Computed values

r²SCAN on HSE06 geometries run on α-quartz SiO2, Cu-on-Si substitution (Cu_Si), charge -2, spin 1/2, about C2 symmetry, nucleus: Cu with 4 O at 1.87 to 1.93 Å, part of the defect and with the most spin (remark: transition-metal guests' couplings missed their lab check; much of the isotropic part may be the PAW potential's error; the orbital term is left out, and may be large) finished: isotropic ⁶³Cu hyperfine coupling a = -191 MHz
CCSD(T)//ωB97X-D3(BJ) run on gaseous BH2(OSiMe3), name: (trimethylsiloxy)borane (remark: not checked against measurements) finished: vertical ionization energy = 10.54 eV, adiabatic ionization energy = 9.64 eV
r2SCAN run on amorphous InGaZnO4 with a low mass density of 5.53 g cm⁻³, O atom (bonded to 2 In, 1 Ga and 1 Zn; 3.53 Å from the defect) at an O vacancy (charge +2; the missing O was bonded to 2 In and 2 Zn; nearest metals In at 2.0 Å, Zn at 2.5 Å, In at 2.6 Å, Zn at 3.1 Å and Zn at 3.3 Å) (remark: not checked against measurements; a learned potential made the glass; includes a lasting rearrangement of the glass; without the cell's charged background, about 0.2 eV higher per unit of positive charge; with the core hole its sign may differ) finished: initial-state O 1s binding-energy shift (relative to its element's mean in the defect-free film) = 0.69 eV, initial-state O 1s binding-energy shift (relative to the same atom without the defect) = -0.17 eV
transition-state theory on rev-vdW-DF2//r²SCAN+rVV10 run on amorphous HfO2 with 6.7×10¹⁴ OH/cm², reaction O-H* + Ru(dmpd)2 → O-Ru(dmpd)* + Hdmpd (Ru(dmpd)2 = bis(2,4-dimethylpentadienyl)ruthenium), 10 Pa gas pressure, 1.19 nm² cell (remark: this method missed its lab check on sticking probabilities; an approximate top, which may be no true saddle; one patch of a glass that a learned potential made; the saddle may be that of another motion) finished: log10 of the net rate per site in s⁻¹, ignoring competing reactions (150 °C) = -5.2, log10 of the net rate per site in s⁻¹, ignoring competing reactions (250 °C) = -4.4, log10 of the net rate per site in s⁻¹, ignoring competing reactions (350 °C) = -4.0, log10 of the net rate per site in s⁻¹, ignoring competing reactions (450 °C) = -3.6